First-principles data

Ta₂Ge (Pnma)
functional: r2SCAN+SOC
DOS within ~0.4 eV of EF: 0.325 states/eV per atom

Zr₃PtNi₂Zn₃ (P31m), neutral Zn on the Zr site (ZnZr), 27-atom cell
functional: HSE06
DOS within ~0.4 eV of EF: 0.517 states/eV per atom

Sn₃Si₅Ge₈ (R3m), neutral Sn monovacancy (VSn) (site 1 of 3), 48-atom cell
functional: r2SCAN
DOS within ~0.4 eV of EF: 0.141 states/eV per atom

SrWF₅ (C2/c), O dopant on a F site (OF) (site 3 of 3), 1 in 20
functional: PBEsol
DOS within ~0.4 eV of EF: 0.637 states/eV per atom

Mo₃SnS₆Se₂ (P3m1), P dopant on a S site (PS) (site 2 of 6), 1 in 18
functional: r2SCAN+rVV10
DOS within ~0.4 eV of EF: 0.114 states/eV per atom

NbSnS₂Se₂ (P3̄m1), neutral native S interstitial (Sᵢ), 24-atom cell
functional: r2SCAN+D3(BJ)+SOC
DOS within ~0.4 eV of EF: 0.238 states/eV per atom

SrCa₃Ag₄ (Pmm2)
functional: HSE06
DOS within ~0.4 eV of EF: 0.465 states/eV per atom

Sr₂NiGe₂ (C2/m)
functional: SOGGA11
DOS within ~0.4 eV of EF: 0.613 states/eV per atom

Hf₂PtGa₂ (C2/m), Y dopant on a Hf site (YHf) (10-fold site), 1 in 12
functional: r2SCAN
DOS within ~0.4 eV of EF: 0.562 states/eV per atom

CaNiGa4 (Pmma)
functional: r2SCAN
DOS within ~0.4 eV of EF: 0.302 states/eV per atom

SrMgRh₂Ge₂ (P4mm), Ga dopant on a Ge site (GaGe) (site 1 of 2), 1 in 8
functional: HSE06
DOS within ~0.4 eV of EF: 0.305 states/eV per atom

Y2BiO2 (I4/mmm), Ge substituting for Bi, 1 in 5
functional: r2SCAN
DOS within ~0.4 eV of EF: 0.151 states/eV per atom

Sr₂NiCuSb₂ (P6̄m2)
functional: HSE12s
remark: doubtful
DOS within ~0.4 eV of EF: 0.238 states/eV per atom

ScHf₃Al₈ (P3m1), neutral N interstitial (Nᵢ), 36-atom cell
functional: AM05
DOS within ~0.4 eV of EF: 0.392 states/eV per atom

Ta₂Mo₂S₅Se₃ (P3m1), neutral Se monovacancy (VSe) (site 2 of 3), 48-atom cell
functional: rVV10
remark: doubtful: the cells may differ in a second way, such as a distortion that only some of them made, so their differences needn't come from the stated change
DOS within ~0.4 eV of EF: 0.449 states/eV per atom

Sc₃CoIn (P6₃/mmc), Fe dopant on a Co site (FeCo), 1 in 6
functional: r2SCAN+rVV10
DOS within ~0.4 eV of EF: 0.789 states/eV per atom